Simulation summary

Crystal	Symmetry	Case	Theory	Remark	Substitution energy E$_{sub}$ [eV]
GaS	No. 166	$\mathrm{Hf_{Ga}}$, 1 in 14	HSE06+D3(BJ)	doubtful: it includes the strain energy of another functional's geometry	1.0